Computed values

When KIrS2 (P63/mmc) is calculated with GGA-PBEsol, the frequency of the lowest Γ-point optical mode (negative values denote imaginary frequencies) is 39.40 cm⁻¹, the ε∞ (isotropic average) is 9.099 and the direction-averaged n(0) is 3.017.